Compound  Space group  System  Method  Remark  Result  measured
Ba₂LaNbO₆  #12  (010) plane strained biaxially by -2.4%  SevenNet-0 (machine-learned potential)  -  E_strain 13.03 meV/atom; average in-plane stress (σ_xx + σ_yy)/2 (tensile > 0) -5.406 GPa  -
Mg₄GeSnO₈  #156  -  SevenNet-0 (machine-learned potential)  -  Hill shear modulus 35.97 GPa; modulus of elasticity (Hill average) 96.36 GPa; single-crystal elastic constant C11 135.0 GPa; single-crystal elastic constant C12 74.65 GPa; single-crystal elastic constant C13 56.63 GPa; single-crystal elastic constant C33 287.3 GPa  -
ordered Ga₀.₅Al₀.₅N  #156  +2% strain along the [1-100] axis, no transverse cell relaxation  PET-MAD-S 1.6 (machine-learned potential)  -  E_strain 4.710 meV/atom; axial stress under uniaxial loading (tensile positive) 6.960 GPa  -
Hg₃InGa₂C₃  #189  -  PET-MAD-S 1.6 (machine-learned potential)  -  bulk elastic modulus 85 GPa  -
Lu₃NiGa₅  #189  -1% [0001] uniaxial strain  PBEsol  -  average DOS within approximately ±0.2 eV of the Fermi level 0.275 states/eV per atom  -
Li₂CaGeO₄ (lithium calcium germanate)  #121  (001) plane strained biaxially by -1.5%  PBEsol  -  static dielectric constant κ 9.3  -
FeZn13  C2/m  -  r2SCAN  -  smallest first-neighbour distance of iron 2.513 Å; longest Fe–X distance (X = first-shell neighbor) 2.555 Å  -
sobolevskite (PdBi)  #194  with the lattice vectors of PdTe  PBEsol  -  wavenumber of the lowest-lying optical phonon at the Brillouin zone centre (negative if imaginary) 103.6 cm⁻¹  -
TiSnS4  I-4  +1.5% uniaxial strain along [001]  LDA  doubtful  static dielectric constant κ 13.8  -
ordered W₀.₅Mo₀.₅Co₃  #187  20 GPa  r2SCAN  -  magnetic moment 0.29 μ_B/atom  -
Mo₇CrN₈  #156  -  PBEsol  -  formation enthalpy -0.64 eV atom⁻¹  -
CeYNi₆B₄  #191  -  MACE-MPA-0 (machine-learned potential)  without LO-TO splitting  maximum zone-center phonon frequency (no LO-TO splitting) 591 cm⁻¹  -
Sc₂AlN₃  #139  (110)-plane biaxial strain: +2.4%, cell clamped out of plane  PET-OMat-S+D3(BJ) (machine-learned potential)  -  E_strain 18.11 meV/atom; average in-plane stress (σ_xx + σ_yy)/2 (tensile > 0) 10.74 GPa  -
GeSSe  -  nanosheet  LDA  without LO-TO splitting  maximum zone-center phonon frequency (no LO-TO splitting) 366 cm⁻¹  -
NbTe₄ (niobium tetratelluride)  #124  -  PBEsol  -  wavenumber of the lowest-lying optical phonon at the Brillouin zone centre (negative if imaginary) 37.01 cm⁻¹  -
MgBe2N2  P-3m1  -  HSE06@PBE  -  calculated direct band gap 6.505 eV  -
HfSi (hafnium monosilicide)  #225  -  LDA  -  average DOS within approximately ±0.2 eV of the Fermi level 0.266 states/eV per atom; Fermi velocity averaged over the Fermi surface 4.449 10⁵ m/s  -
La2AgZnSb4  P-4m2  -  PET-OMAD-S (machine-learned potential)  -  wavenumber of the lowest-lying optical phonon at the Brillouin zone centre (negative if imaginary) 36.54 cm⁻¹  -
ordered Ga₀.₅Al₀.₅  #12  -  PBEsol  -  Fermi velocity averaged over the Fermi surface 12.93 10⁵ m/s  -
HfSn₂SiO₈  #10  -  PBEsol  -  effective mass of electrons 0.29 m₀  -
2H-tin disulfide  #164  -  PBE0  -  calculated direct band gap 3.167 eV  smallest direct gap = 2.88 eV (CdI2 type (C6), direct transition, optical absorption)
TiSiO₄ (titanium orthosilicate)  #216  -  MACE-MPA-0+D3(BJ) (machine-learned potential)  -  bulk elastic modulus 106 GPa  -
In₄B₄As₃Sb₅  #25  -  PBE+D3(BJ)  doubtful: it includes the strain energy of another functional's geometry  formation enthalpy 0.35 eV atom⁻¹  -
CoZrH₃  #63  FM state  LDA (VWN)  doubtful  magnetic moment 0.00 μ_B/atom  -
YGaN₂  #123  -  PBEsol  -  Hill shear modulus 106.0 GPa; modulus of elasticity (Hill average) 261.7 GPa; single-crystal elastic constant C11 322.3 GPa; single-crystal elastic constant C12 68.05 GPa; single-crystal elastic constant C13 100.8 GPa; single-crystal elastic constant C33 296.1 GPa  -
CoNi3Si8  Pmmm  -  revTPSS  -  calculated bandgap energy 0.00 eV  -
MnCdB₄H₁₆  #35  -  WC  -  magnetic moment 0.23 μ_B/atom  -
NaBiCl₄ (sodium tetrachlorobismuthate)  -  nanosheet  HSE06@PBE  -  ionisation energy 8.15 eV  -
Mn₂PtNi₅  #47  +2% strain along the [100] axis, no transverse cell relaxation  PBEsol  -  mean nearest-neighbor separation 2.500 Å; smallest first-neighbour distance of platinum 2.559 Å; longest Pt–X distance (X = first-shell neighbor) 2.600 Å  -
stannite-type Cu₂CdSiTe₄  -  4 GPa  PBEsol  -  wavenumber of the lowest-lying optical phonon at the Brillouin zone centre (negative if imaginary) 31.80 cm⁻¹  -
Zn₃GeTe  #47  -  LDA  -  V/N 21.0 Å3/atom  -
Ti₂NbGe₆  #21  (010) plane strained biaxially by -2%  r2SCAN  -  calculated bandgap energy 0.00 eV  -